Computed values

Ba5Er8Zn4O21 in I4/m by r2SCAN meta-GGA -> hole mass (in the ab plane) 5.7 m_e, hole mass (along c) 0.59 m_e
CsErTa6Cl18 in P-31c by r2SCAN+rVV10 -> hole mass (in the ab plane) 49 m_e, hole mass (along c) 0.92 m_e